G0W0@ωB97X-D3(BJ)//ωB97X-D3(BJ) predicts that gaseous SnH2(C2H4) (name: (ethylene)dihydridotin) (remark: not checked against measurements) has a binding energy of occupied level 2 (counted from the highest, with levels of like energy grouped) of 10.4 eV, a binding energy of occupied level 3 (counted from the highest, with levels of like energy grouped) of 11.3 eV, a binding energy of occupied level 4 (counted from the highest, with levels of like energy grouped) of 13.9 eV, a binding energy of occupied level 5 (counted from the highest, with levels of like energy grouped) of 15.3 eV, a binding energy of occupied level 6 (counted from the highest, with levels of like energy grouped) of 15.6 eV and a binding energy of occupied level 7 (counted from the highest, with levels of like energy grouped) of 17.1 eV.